Relaxed structures from a DFT study of these cases:
- an O vacancy with added 2 H near the interface of amorphous Al2O3 on monolayer MoS2
- an O vacancy near the interface of amorphous Al2O3 on monolayer MoS2

They can include metastable forms and reference structures, such as a clean host or a free molecule. Learned potentials proposed many of the starting structures, and made any amorphous part.

A periodic cell (Al60H10Mo16O93S32), relaxed in r2SCAN+rVV10:
211
Lattice="12.6898 0 0 0 10.9897 0 0 0 19.6064" pbc="T T T"
S 3.482 1.723 1.502
S 6.643 1.723 1.496
S 9.812 1.72 1.501
S 1.876 4.464 1.526
S 5.055 4.466 1.5
S 8.224 4.471 1.494
S 11.408 4.467 1.491
S 0.305 7.217 1.479
S 3.48 7.208 1.498
S 6.64 7.215 1.503
S 9.804 7.225 1.488
S 1.911 9.954 1.518
S 5.064 9.957 1.504
S 8.225 9.96 1.499
S 11.376 9.964 1.507
S 0.277 1.737 1.565
Mo 11.4 6.309 3.032
Mo 0.284 9.043 3.043
Mo 1.894 0.811 3.059
Mo 5.063 0.803 3.058
Mo 8.224 0.803 3.054
Mo 11.39 0.798 3.071
Mo 0.291 3.571 3.092
Mo 3.474 3.552 3.067
Mo 6.643 3.552 3.059
Mo 9.815 3.563 3.05
Mo 1.887 6.304 3.054
Mo 5.061 6.293 3.062
Mo 8.229 6.301 3.053
Mo 3.488 9.032 3.063
Mo 6.648 9.043 3.065
Mo 9.81 9.048 3.063
S 0.297 1.721 4.631
S 3.483 1.713 4.609
S 6.645 1.72 4.619
S 9.804 1.732 4.608
S 1.89 4.484 4.631
S 5.062 4.463 4.625
S 8.232 4.471 4.615
S 11.384 4.504 4.601
S 0.29 7.218 4.604
S 3.474 7.206 4.624
S 6.648 7.21 4.622
S 9.82 7.214 4.605
S 1.875 9.946 4.575
S 5.064 9.963 4.623
S 8.229 9.965 4.625
S 11.4 9.957 4.618
H 2.097 10.583 6.571
H 9.174 1.817 7.04
H 9.129 5.812 7.201
H 3.271 2.324 7.283
O 2.299 2.624 7.331
O 11.475 3.435 7.294
H 11.43 6.272 7.424
O 2.415 10.875 7.442
O 10.764 8.99 7.544
O 8.652 6.526 7.644
O 12.463 0.569 7.828
O 4.761 1.98 7.778
O 0.935 8.823 7.847
O 9.56 1.575 7.888
O 6.667 4.472 8.045
Al 12.002 4.887 8.034
O 1.086 5.388 8.04
O 3.882 4.746 8.12
Al 1.441 1.27 8.196
Al 11.368 1.969 8.175
Al 12.14 9.765 8.191
Al 9.588 8.025 8.332
Al 5.267 3.54 8.422
Al 1.146 7.149 8.42
O 2.927 7.554 8.39
H 8.151 8.767 8.441
Al 2.195 4.03 8.477
Al 2.723 9.39 8.49
O 4.655 9.839 8.461
Al 7.206 5.986 8.597
O 5.737 7.087 8.604
Al 5.232 0.573 8.705
Al 4.121 6.345 8.807
O 6.893 1.027 9.13
O 0.572 2.761 9.16
Al 8.601 1.368 9.396
Al 5.683 8.683 9.403
O 2.437 1.092 9.652
O 11.588 4.867 9.781
O 10.981 1.913 9.942
O 10.107 7.335 9.876
O 0.283 7.307 9.951
O 12.086 9.87 9.974
O 9.431 0.022 10.187
O 5.276 3.332 10.217
O 2.642 3.752 10.166
O 2.242 9.645 10.229
O 7.65 6.17 10.322
O 6.92 9.358 10.418
O 4.92 0.521 10.518
O 3.781 6.111 10.542
Al 1.642 2.347 10.636
O 8.072 2.546 10.638
Al 11.799 3.332 10.653
Al 11.52 6.453 10.671
Al 11.306 0.264 10.803
Al 6.253 1.887 10.896
O 4.715 8.524 10.891
Al 0.647 8.854 10.899
Al 3.188 0.142 10.969
Al 4.033 4.4 11.127
Al 8.308 10.128 11.171
Al 8.959 7.184 11.335
O 0.273 0.852 11.373
Al 3.501 7.517 11.643
O 0.51 3.215 11.813
Al 6.879 5.601 11.79
Al 5.691 9.922 11.777
O 9.233 8.852 11.925
O 10.584 3.571 11.997
O 10.283 6.247 12.048
O 7.113 0.208 12.051
O 2.668 1.659 12.142
Al 8.878 3.13 12.063
O 1.824 7.89 12.093
O 12.607 5.692 12.21
O 5.362 4.946 12.3
O 12.126 8.428 12.299
O 3.962 10.326 12.438
O 10.711 10.845 12.495
O 2.914 4.361 12.644
O 5.9 2.281 12.654
O 7.747 4.314 12.696
O 7.77 6.802 12.747
Al 0.808 1.517 12.905
Al 1.036 4.416 13.069
Al 10.988 4.974 13.065
Al 0.515 7.151 13.099
Al 10.655 9.135 13.09
O 8.875 1.829 13.225
O 6.251 9.022 13.24
O 4.059 7.114 13.338
Al 3.254 2.695 13.625
Al 10.367 1.057 13.707
Al 7.127 1.257 13.653
Al 6.123 3.82 13.705
O 1.468 0.023 13.8
Al 3.204 10.812 13.891
Al 3.423 5.578 14.028
O 12.05 1.546 14.068
O 1.514 2.846 14.123
Al 8.137 5.747 14.12
O 1.596 5.865 14.126
Al 4.95 8.377 14.203
O 12.217 4.346 14.282
O 9.688 4.856 14.299
O 4.37 3.882 14.504
O 9.516 8.633 14.509
O 12.148 7.147 14.634
O 3.787 1.286 14.679
O 6.919 2.627 14.845
O 6.587 5.261 14.82
Al 7.517 9.144 14.787
O 11.757 9.735 14.848
O 6.99 10.913 14.838
O 3.692 9.479 14.956
Al 0.296 10.943 15.093
O 9.824 0.42 15.21
Al 12.633 2.832 15.366
O 6.062 8.24 15.542
Al 0.1 5.642 15.64
O 8.488 6.578 15.744
O 3.678 5.867 15.827
Al 10.152 7.14 15.768
Al 9.955 4.359 16.021
Al 12.586 8.364 15.966
Al 10.064 9.797 16.043
O 0.534 1.292 16.249
O 10.839 2.823 16.199
O 1.17 9.632 16.21
Al 4.461 4.333 16.272
Al 4.124 1.433 16.434
O 11.055 5.685 16.388
O 0.718 4.116 16.459
Al 2.907 9.524 16.531
O 8.286 9.623 16.458
Al 7.071 2.759 16.608
Al 7.134 5.517 16.612
O 1.012 7 16.601
Al 7.108 0.023 16.679
Al 9.896 1.4 16.673
O 3.393 3.01 16.837
O 8.387 4.138 16.78
O 10.958 8.357 16.764
O 5.779 1.321 16.913
O 5.953 4.092 17.069
Al 2.675 6.616 17.124
O 3.038 0.199 17.22
O 8.212 1.443 17.154
Al 5.607 8.078 17.232
O 3.669 8.142 17.349
O 10.624 0.002 17.47
Al 1.997 3.821 17.619
Al 1.383 0.786 17.682
O 6.358 6.645 17.708
O 5.988 9.789 17.728
H 11.395 10.865 18.058
O 2.653 5.286 18.214
H 5.485 10.224 18.427
O 1.532 2.364 18.555
O 0.346 10.84 18.691
H 0.543 9.962 19.02
H 0.988 2.375 19.366

A periodic cell (Al60H10Mo16O93S32), relaxed in r2SCAN+rVV10:
211
Lattice="12.6898 0 0 0 10.9897 0 0 0 19.6064" pbc="T T T"
S 3.508 1.724 1.513
S 6.671 1.724 1.51
S 9.839 1.723 1.516
S 1.902 4.462 1.539
S 5.082 4.467 1.514
S 8.252 4.47 1.508
S 11.435 4.466 1.507
S 0.331 7.214 1.488
S 3.508 7.205 1.509
S 6.667 7.214 1.519
S 9.831 7.224 1.502
S 1.937 9.954 1.523
S 5.091 9.959 1.513
S 8.253 9.963 1.513
S 11.401 9.965 1.518
S 0.302 1.738 1.579
Mo 11.428 6.309 3.045
Mo 0.311 9.043 3.049
Mo 1.92 0.81 3.069
Mo 5.089 0.805 3.07
Mo 8.252 0.806 3.07
Mo 11.417 0.799 3.083
Mo 0.319 3.571 3.107
Mo 3.5 3.551 3.08
Mo 6.67 3.553 3.073
Mo 9.842 3.564 3.067
Mo 1.914 6.303 3.065
Mo 5.085 6.292 3.078
Mo 8.257 6.298 3.068
Mo 3.515 9.031 3.071
Mo 6.675 9.048 3.075
Mo 9.836 9.05 3.076
S 0.325 1.719 4.644
S 3.507 1.712 4.621
S 6.67 1.722 4.633
S 9.835 1.732 4.623
S 1.918 4.484 4.646
S 5.086 4.461 4.639
S 8.257 4.47 4.633
S 11.414 4.507 4.618
S 0.32 7.22 4.612
S 3.498 7.207 4.635
S 6.675 7.214 4.632
S 9.847 7.215 4.62
S 1.9 9.942 4.579
S 5.088 9.964 4.633
S 8.256 9.966 4.638
S 11.43 9.956 4.63
H 2.013 10.584 6.573
H 7.94 7.533 6.927
H 9.206 2.143 7.103
H 3.233 2.314 7.283
O 2.262 2.602 7.335
O 11.535 3.531 7.311
O 2.371 10.886 7.423
H 10.291 5.808 7.564
O 10.69 8.902 7.571
H 12.119 6.799 7.676
O 12.393 0.584 7.839
O 4.751 2.012 7.766
O 8.234 7.213 7.79
O 9.568 1.724 7.89
O 0.864 8.902 7.89
O 6.63 4.558 8.005
Al 11.919 5.051 8.028
O 3.835 4.745 8.128
O 1.079 5.336 8.07
Al 10.067 7.402 8.128
Al 1.402 1.252 8.203
Al 11.411 2.071 8.211
Al 12.04 9.781 8.207
Al 5.247 3.584 8.399
Al 0.973 7.148 8.364
O 2.805 7.567 8.353
Al 2.149 3.999 8.486
Al 2.608 9.393 8.486
O 4.578 9.872 8.456
Al 7.073 6.079 8.618
O 5.581 7.109 8.626
Al 5.203 0.598 8.693
Al 3.967 6.355 8.805
O 6.879 1.062 9.106
O 0.536 2.709 9.178
Al 8.594 1.423 9.369
Al 5.546 8.702 9.402
O 2.42 1.074 9.652
O 11.623 4.903 9.803
O 10.14 7.201 9.857
O 10.96 1.948 9.975
O 0.314 7.324 10.021
O 12.036 9.873 9.991
O 9.414 0.049 10.122
O 5.269 3.367 10.196
O 2.619 3.721 10.174
O 6.92 9.339 10.245
O 7.625 6.162 10.305
O 2.228 9.641 10.258
O 4.914 0.535 10.507
Al 1.615 2.319 10.647
O 8.056 2.573 10.627
O 3.696 6.132 10.558
Al 11.796 3.364 10.665
Al 11.284 0.288 10.797
Al 11.581 6.452 10.754
Al 6.242 1.917 10.859
O 4.699 8.54 10.934
Al 0.63 8.876 10.917
Al 3.185 0.14 10.968
Al 8.279 10.113 11.049
Al 3.997 4.413 11.118
Al 8.957 7.137 11.29
O 0.261 0.841 11.388
Al 3.456 7.54 11.666
O 0.495 3.213 11.827
Al 6.859 5.596 11.783
O 9.2 8.83 11.8
Al 5.69 9.933 11.771
O 7.118 0.166 12
O 10.57 3.609 11.996
Al 8.874 3.134 12.054
O 10.289 6.287 12.104
O 2.652 1.653 12.151
O 12.61 5.701 12.242
O 1.805 7.949 12.171
O 5.341 4.944 12.288
O 12.088 8.415 12.306
O 3.975 10.352 12.445
O 10.679 10.825 12.48
O 5.92 2.27 12.628
O 7.738 4.314 12.687
O 2.896 4.365 12.653
O 7.769 6.793 12.722
Al 0.795 1.51 12.92
Al 10.566 9.098 12.984
Al 1.027 4.414 13.085
Al 10.978 4.978 13.092
Al 0.501 7.17 13.138
O 8.879 1.815 13.194
O 6.259 9.009 13.213
O 4.051 7.115 13.344
Al 7.137 1.245 13.622
Al 3.238 2.696 13.628
Al 10.361 1.034 13.704
Al 6.122 3.811 13.693
O 1.463 0.018 13.818
Al 3.201 10.815 13.894
Al 3.414 5.581 14.032
O 12.039 1.54 14.076
O 1.503 2.844 14.134
Al 8.137 5.745 14.103
O 1.585 5.867 14.149
Al 4.956 8.381 14.19
O 12.21 4.346 14.298
O 9.675 4.834 14.309
O 9.507 8.657 14.448
O 4.372 3.877 14.495
O 3.779 1.292 14.68
O 12.131 7.153 14.666
O 6.927 2.618 14.825
O 6.588 5.257 14.808
Al 7.532 9.14 14.763
O 6.992 10.907 14.809
O 11.759 9.757 14.943
O 3.703 9.484 14.956
Al 0.309 10.945 15.125
O 9.81 0.43 15.211
Al 12.628 2.83 15.379
O 6.072 8.24 15.523
Al 0.103 5.643 15.659
O 8.496 6.59 15.716
O 3.675 5.86 15.83
Al 10.17 7.125 15.757
Al 9.956 4.348 16.028
Al 12.579 8.378 16.002
Al 10.083 9.799 16.022
O 10.845 2.818 16.217
O 1.19 9.632 16.248
O 0.548 1.301 16.264
Al 4.465 4.329 16.262
Al 4.127 1.436 16.43
O 11.053 5.671 16.399
O 8.297 9.621 16.431
O 0.72 4.115 16.472
Al 2.929 9.525 16.537
Al 7.072 2.755 16.592
Al 7.14 5.516 16.596
O 1.009 7.004 16.621
Al 7.117 0.02 16.652
Al 9.895 1.397 16.677
O 3.398 3.012 16.837
O 8.386 4.139 16.776
O 10.931 8.342 16.776
O 5.785 1.317 16.893
O 8.209 1.442 17.148
O 5.957 4.089 17.056
Al 2.679 6.616 17.13
O 3.055 0.201 17.228
Al 5.623 8.077 17.215
O 3.687 8.137 17.347
O 10.618 0.003 17.479
Al 2.005 3.821 17.625
Al 1.398 0.783 17.693
O 6.373 6.646 17.695
O 6.001 9.789 17.709
H 11.39 10.875 18.065
O 2.653 5.288 18.224
H 5.494 10.23 18.401
O 1.552 2.362 18.566
O 0.364 10.849 18.719
H 0.531 9.942 18.974
H 1.009 2.375 19.378

A periodic cell (Al60H10Mo16O93S32, charge +2), relaxed in r2SCAN+rVV10:
211
Lattice="12.6898 0 0 0 10.9897 0 0 0 19.6064" pbc="T T T"
S 0.759 7.013 1.55
S 3.942 6.998 1.546
S 0.735 1.512 1.636
S 3.931 1.514 1.556
S 7.106 1.512 1.568
S 10.273 1.511 1.575
S 2.345 4.259 1.573
S 5.521 4.255 1.558
S 8.69 4.258 1.563
S 11.866 4.264 1.557
S 7.106 7.002 1.565
S 10.264 7.015 1.565
S 11.827 9.746 1.594
S 2.345 9.751 1.56
S 5.524 9.753 1.559
S 8.688 9.755 1.569
Mo 2.353 0.597 3.122
Mo 5.515 0.595 3.119
Mo 8.686 0.593 3.13
Mo 11.846 0.587 3.146
Mo 3.935 3.343 3.122
Mo 7.105 3.345 3.126
Mo 0.759 3.365 3.142
Mo 10.281 3.354 3.125
Mo 2.351 6.1 3.108
Mo 5.517 6.083 3.119
Mo 8.69 6.085 3.123
Mo 11.863 6.101 3.108
Mo 0.747 8.835 3.119
Mo 3.944 8.826 3.108
Mo 7.106 8.84 3.122
Mo 10.261 8.836 3.143
S 2.35 9.731 4.644
S 0.756 1.515 4.687
S 3.932 1.508 4.671
S 7.097 1.513 4.685
S 10.275 1.523 4.683
S 2.356 4.285 4.675
S 5.516 4.255 4.682
S 8.692 4.258 4.688
S 11.865 4.294 4.661
S 0.762 7.008 4.678
S 3.936 7.003 4.673
S 7.101 7.004 4.676
S 10.274 7 4.683
S 11.86 9.744 4.695
S 5.515 9.751 4.675
S 8.677 9.755 4.696
H 2.045 10.748 6.539
H 8.313 7.048 6.784
H 8.645 1.443 6.914
H 3.207 2.333 7.303
O 2.228 2.676 7.329
O 11.291 3.445 7.267
O 2.184 10.97 7.474
O 9.185 1.481 7.709
O 8.523 6.952 7.729
O 10.54 9.157 7.669
O 12.234 0.672 7.795
O 4.663 2.123 7.756
H 11.617 6.71 7.761
Al 10.916 1.912 7.919
O 0.715 8.888 7.879
O 6.694 4.617 8.028
O 3.946 4.91 7.976
O 1.02 5.348 7.979
Al 1.214 1.398 8.175
Al 0.91 7.155 8.158
Al 10.175 7.597 8.225
Al 11.982 9.907 8.203
Al 2.362 4.176 8.28
O 2.727 7.606 8.271
Al 5.305 3.66 8.371
Al 12.245 4.334 8.357
O 4.478 9.946 8.414
Al 2.522 9.455 8.46
Al 7.142 6.137 8.628
O 5.649 7.228 8.57
Al 5.11 0.682 8.656
Al 4.026 6.5 8.724
O 6.762 1.128 9.11
O 0.417 2.894 9.132
Al 8.502 1.444 9.399
Al 5.507 8.814 9.363
O 2.141 1.2 9.673
O 10.568 1.955 9.696
O 11.505 4.708 9.897
O 10.153 7.225 9.92
O 2.636 3.933 10.003
O 0.329 7.197 9.967
O 11.986 9.941 10.011
O 9.233 0.008 10.166
O 5.223 3.478 10.167
O 2.083 9.742 10.211
O 7.591 6.264 10.337
O 6.838 9.392 10.278
O 4.739 0.671 10.436
O 3.686 6.238 10.465
H 0.994 6.702 10.487
Al 1.634 2.637 10.572
O 7.93 2.589 10.648
Al 11.649 3.011 10.737
Al 10.964 0.251 10.764
Al 11.398 6.242 10.778
Al 3.042 0.274 10.92
Al 6.122 1.972 10.852
O 4.578 8.645 10.853
Al 0.543 8.967 10.944
Al 3.987 4.535 11.083
Al 8.151 10.111 11.184
O 12.344 1.271 11.326
Al 8.897 7.179 11.372
Al 3.425 7.595 11.63
O 0.476 3.37 11.76
Al 6.798 5.667 11.799
Al 5.54 9.985 11.774
O 9.157 8.848 11.881
O 6.939 0.219 12.013
O 2.484 1.765 12.049
O 1.715 7.912 12.019
Al 8.717 3.133 12.089
O 10.464 3.451 12.066
O 10.146 6.141 12.094
O 12.542 5.786 12.176
O 5.258 5.058 12.28
O 12.046 8.505 12.305
O 3.821 10.448 12.374
O 10.496 10.864 12.499
O 5.749 2.338 12.615
O 2.822 4.433 12.565
O 7.617 4.35 12.69
Al 0.609 1.669 12.819
O 7.699 6.835 12.776
Al 0.942 4.508 13.067
Al 10.812 4.879 13.129
Al 0.416 7.215 13.128
Al 10.554 9.185 13.141
O 8.686 1.819 13.223
O 6.117 9.045 13.187
O 3.947 7.183 13.303
O 1.278 0.096 13.609
Al 6.954 1.284 13.643
Al 3.121 2.759 13.581
Al 10.211 1.107 13.703
Al 5.989 3.867 13.699
Al 3.027 10.86 13.833
O 11.901 1.618 14.047
Al 3.334 5.637 13.998
O 1.385 2.923 14.076
Al 8.015 5.76 14.149
O 1.512 5.942 14.084
Al 4.841 8.427 14.194
O 12.11 4.413 14.27
O 9.519 4.787 14.338
O 4.229 3.944 14.466
O 9.368 8.666 14.51
O 3.614 1.333 14.617
O 12.047 7.2 14.625
O 6.754 2.659 14.829
O 6.451 5.297 14.816
Al 7.414 9.175 14.797
O 11.604 9.788 14.783
O 6.854 10.931 14.817
O 3.565 9.537 14.884
Al 0.165 0.007 14.99
O 9.706 0.485 15.225
Al 12.5 2.875 15.37
O 5.95 8.284 15.524
Al 12.638 5.702 15.67
O 3.566 5.936 15.79
O 8.357 6.596 15.759
Al 9.99 7.209 15.815
Al 12.469 8.421 15.945
O 1.072 9.669 16.027
Al 9.804 4.396 16.077
Al 9.935 9.868 16.056
O 0.427 1.316 16.188
O 10.722 2.876 16.23
Al 4.308 4.388 16.26
Al 3.985 1.478 16.377
O 0.581 4.167 16.447
O 10.906 5.745 16.378
Al 2.782 9.571 16.469
O 8.164 9.669 16.458
Al 6.917 2.792 16.601
Al 6.978 5.544 16.629
O 0.879 7.05 16.602
Al 6.971 0.064 16.666
Al 9.768 1.453 16.697
O 10.846 8.43 16.748
O 3.243 3.048 16.776
O 8.231 4.17 16.809
O 5.635 1.358 16.873
O 8.071 1.482 17.142
O 5.796 4.127 17.054
Al 2.555 6.669 17.096
O 2.913 0.239 17.156
Al 5.474 8.127 17.217
O 3.541 8.2 17.301
O 10.503 0.048 17.479
Al 1.269 0.833 17.637
Al 1.871 3.864 17.596
O 6.209 6.691 17.703
O 5.854 9.839 17.701
H 11.265 10.866 18.065
O 2.558 5.322 18.165
H 5.339 10.285 18.383
O 1.404 2.403 18.515
O 0.294 10.763 18.565
H 0.573 10.145 19.241
H 1.017 2.377 19.409

A periodic cell (Al60H10Mo16O93S32), relaxed in r2SCAN+rVV10:
211
Lattice="12.6898 0 0 0 10.9897 0 0 0 19.6064" pbc="T T T"
S 0.985 6.985 1.529
S 4.132 1.497 1.597
S 7.314 1.483 1.615
S 10.487 1.487 1.618
S 5.73 4.24 1.601
S 8.899 4.232 1.613
S 2.545 4.284 1.643
S 12.066 4.299 1.649
S 4.114 6.973 1.633
S 7.316 6.984 1.61
S 5.713 9.727 1.61
S 8.915 9.725 1.619
S 0.946 1.508 1.691
S 10.513 6.973 1.652
S 2.504 9.715 1.659
S 12.093 9.705 1.698
Mo 2.56 0.618 3.183
Mo 5.716 0.572 3.163
Mo 8.903 0.567 3.176
Mo 12.059 0.602 3.205
Mo 4.161 3.324 3.167
Mo 7.309 3.323 3.167
Mo 10.459 3.316 3.182
Mo 0.966 3.359 3.197
Mo 8.883 6.047 3.175
Mo 2.478 6.132 3.212
Mo 5.737 6.054 3.169
Mo 12.174 6.16 3.209
Mo 0.956 8.666 3.23
Mo 4.146 8.81 3.177
Mo 7.314 8.824 3.166
Mo 10.473 8.808 3.205
S 0.955 1.518 4.739
S 4.149 1.496 4.724
S 7.303 1.488 4.724
S 10.475 1.496 4.75
S 5.729 4.232 4.729
S 8.887 4.23 4.737
S 2.569 4.261 4.728
S 12.065 4.282 4.712
S 4.16 6.987 4.744
S 7.311 6.991 4.719
S 2.551 9.723 4.716
S 5.726 9.736 4.726
S 8.886 9.732 4.745
S 10.462 6.98 4.759
S 12.069 9.737 4.761
S 1.002 6.996 4.98
H 2.126 10.844 6.532
H 8.184 7.019 6.768
H 8.596 1.486 6.901
H 3.125 2.361 7.299
O 2.154 2.695 7.338
O 11.186 3.486 7.286
Al 1.19 7.196 7.41
O 2.142 0.02 7.49
O 10.605 8.965 7.636
O 9.129 1.494 7.706
H 11.18 6.219 7.727
O 8.4 6.941 7.721
O 12.165 0.662 7.809
O 4.592 2.121 7.776
O 0.737 8.862 7.814
Al 10.87 1.937 7.906
O 0.95 5.458 7.931
O 3.821 4.891 7.985
O 6.585 4.611 8.052
O 2.824 7.653 8.062
Al 1.13 1.427 8.164
Al 10.091 7.448 8.197
Al 11.968 9.845 8.167
Al 2.189 4.187 8.308
Al 12.041 4.57 8.287
Al 5.186 3.666 8.377
Al 2.495 9.472 8.418
O 4.451 9.966 8.389
Al 7.063 6.125 8.633
O 5.601 7.227 8.562
Al 5.061 0.689 8.655
Al 3.988 6.49 8.68
O 6.702 1.151 9.133
O 0.36 2.997 9.095
Al 5.458 8.819 9.332
Al 8.449 1.483 9.392
O 2.02 1.208 9.685
O 10.513 1.983 9.692
O 11.426 4.758 9.928
O 10.006 7.23 9.921
O 2.549 3.951 10.019
O 0.067 7.27 10.006
O 11.934 9.958 9.979
O 9.178 0.036 10.149
O 5.135 3.495 10.179
H 0.827 6.69 10.163
O 2.038 9.709 10.165
O 7.486 6.268 10.347
O 6.778 9.417 10.252
O 4.661 0.673 10.434
O 3.599 6.273 10.421
O 7.871 2.63 10.641
Al 1.532 2.657 10.568
Al 10.925 0.283 10.728
Al 11.587 3.077 10.703
Al 6.057 1.998 10.85
Al 11.318 6.316 10.787
O 4.523 8.665 10.818
Al 2.948 0.279 10.898
Al 0.447 8.904 10.886
Al 3.894 4.562 11.072
Al 8.082 10.148 11.156
O 12.296 1.307 11.305
Al 8.8 7.206 11.36
Al 3.326 7.646 11.577
Al 5.457 10.02 11.736
O 0.4 3.402 11.772
Al 6.698 5.693 11.811
O 9.063 8.883 11.878
O 6.864 0.257 11.985
O 1.629 7.937 12.013
O 2.403 1.781 12.052
Al 8.656 3.182 12.083
O 10.403 3.488 12.064
O 10.053 6.196 12.112
O 12.415 5.786 12.243
O 5.155 5.085 12.292
O 11.959 8.525 12.321
O 3.721 10.44 12.348
O 10.443 10.894 12.476
O 5.673 2.368 12.614
O 2.748 4.449 12.556
O 7.535 4.381 12.684
Al 0.541 1.697 12.813
O 7.6 6.873 12.773
Al 0.876 4.533 13.082
Al 10.775 4.93 13.114
Al 0.347 7.236 13.124
Al 10.47 9.21 13.114
O 8.614 1.852 13.201
O 3.88 7.227 13.233
O 6.036 9.093 13.163
O 1.196 0.121 13.613
Al 6.884 1.32 13.626
Al 3.049 2.79 13.592
Al 10.141 1.139 13.676
Al 5.883 3.894 13.731
Al 2.944 10.875 13.807
Al 3.314 5.663 13.948
O 11.828 1.644 14.043
O 1.311 2.944 14.087
Al 7.954 5.779 14.124
O 1.469 5.962 14.08
Al 4.761 8.447 14.162
O 12.04 4.431 14.304
O 9.461 4.813 14.321
O 4.125 3.981 14.505
O 9.3 8.685 14.494
O 3.557 1.337 14.583
O 12.005 7.224 14.648
O 6.68 2.681 14.821
O 6.391 5.327 14.79
Al 7.337 9.21 14.765
O 11.515 9.824 14.803
O 6.784 10.964 14.796
O 3.488 9.558 14.868
Al 0.089 0.029 14.99
O 9.618 0.52 15.195
Al 12.413 2.893 15.373
O 5.877 8.328 15.496
Al 12.553 5.715 15.682
O 3.594 6.09 15.684
O 8.282 6.612 15.744
Al 9.904 7.236 15.818
Al 12.397 8.437 15.963
O 1.003 9.671 16.001
Al 9.875 9.899 16.025
Al 9.709 4.424 16.064
O 0.351 1.336 16.194
O 10.632 2.904 16.225
Al 3.914 1.48 16.341
Al 4.095 4.498 16.418
O 10.818 5.769 16.381
O 8.097 9.698 16.427
O 0.486 4.184 16.483
Al 2.709 9.603 16.458
Al 6.901 0.088 16.648
Al 6.806 2.818 16.592
Al 6.868 5.558 16.591
O 0.822 7.041 16.634
Al 9.677 1.478 16.676
O 3.126 2.996 16.732
O 10.766 8.451 16.747
O 8.128 4.192 16.788
O 5.557 1.371 16.855
O 5.673 4.154 17.017
Al 2.536 6.719 16.987
O 2.828 0.258 17.139
O 7.983 1.512 17.125
Al 5.404 8.158 17.189
O 3.475 8.241 17.29
O 10.423 0.077 17.448
Al 1.794 3.813 17.572
Al 1.185 0.842 17.653
O 6.114 6.709 17.665
O 5.793 9.859 17.687
O 2.776 5.218 17.855
H 11.207 10.905 18.013
H 5.349 10.27 18.438
O 1.305 2.41 18.539
O 0.201 10.716 18.49
H 0.256 10.348 19.378
H 1.081 2.352 19.494
